DFT results

According to MACE-MPA-0 (machine-learned potential), Cd4GeSiO8 (P2/m) has a cell volume per atom of 11.7 Å^3/atom.